How well do first-principles methods describe Ba2Mg17 (R-3m)?

Melting point. Calculations give 1021 K with PET-MAD corrected by r²SCAN, by thermodynamic integration and 1030 K with PET-MAD, by thermodynamic integration, by a universal potential. In the lab it is 707 °C, or 980 K.